Calculated properties

According to GLLB-SC, Ba2NCl [R-3m] has a harmonic average of the effective mass of holes over crystal directions of 1.909 m0.